With HSE06+D3, we obtain for monoclinic ordered GaTe<sub>0.375</sub>Se<sub>0.625</sub> (Cm) a theoretical minimum direct energy gap of 1.450 eV.
Calculations on a neutral selenium self-interstitial in triclinic Y<sub>6</sub>GeP<sub>2</sub>Se<sub>3</sub> (P-1) (36 atoms per supercell) with r2SCAN yield a greatest distance moved by any host atom of 0.346 Å.